Q: What does LAK give for a neutral vacancy on the Ru sublattice (4-fold site) in hexagonal Ru6CaP4 in P-6m2, No. 187 (33-atom host supercell, chemical potentials taken from the elemental phases) (remark: doubtful: it includes the strain energy of another functional's geometry)?
A: The formation energy is 0.9 eV.

Task: estimate the PET-OMat-S (machine-learned potential) result for a neutral Zr-on-Cr antisite in ZrCrGe in P31m (27-atom cell, from the pure elements).
Answer: formation energy -0.1 eV

Task: estimate the HSE06 result for a neutral O interstitial in orthorhombic NbLi3O4 in Pmn21, No. 31 (32-atom host supercell, chemical potentials taken from the elemental phases).
Answer: formation energy 1.3 eV

Q: What does r2SCAN+D3(BJ) give for a neutral vacancy on the P sublattice (site 3 of 6) in monoclinic AlGa2P3 in Cm, No. 8 (36-atom host supercell, chemical potentials taken from the elemental phases) (remark: doubtful: it includes the strain energy of another functional's geometry)?
A: The formation energy is 4.2 eV.